Calculated properties

Crystal & Case & Theory & Result \\
\hline
nitrogen atom adsorbed on the Ni/Si termination of NiSi(010) & axes b < a < c, the most weakly bound atom of an adsorbed layer of 5.2 N atoms/nm² (3 per cell), with the others left on the surface, most stable site & rev-vdW-DF2 & largest atomic displacement in the host lattice caused by all the cell's nitrogen atoms together 0.37 Å; elastic energy stored in the cell's host lattice by all its nitrogen atoms 0.66 eV \\
subsurface interstitial F under the ferromagnetic Ni(111) surface & the most weakly bound atom of an adsorbed layer of 10.5 F atoms/nm² (5 per cell), with the others left on the surface, most stable site up to 2.15 Å deep & rev-vdW-DF2 & largest atomic displacement in the host lattice caused by all the cell's fluorine atoms together 0.99 Å; elastic energy stored in the cell's host lattice by all its fluorine atoms 3.51 eV \\